Calculated properties

Crystal & Symmetry & Case & experimental value & Functional & Remark & Theoretical E$_{g}$ [eV] \\
\hline
Ag2CaGeCl6 & R3 & - & - & vdW-DF3-opt2 & - & 2.98 \\
rock salt cadmium(II) oxide & - & (001) plane strained biaxially by +1.6% & CdO (Fm-3m): optical gap = 2.29 eV (polycrystal, direct, Burstein-shifted, electron concentration 0.9 to 1.6e20 cm-3, photocurrent quantum yield spectra) & HSE06 & doubtful & 0.77 \\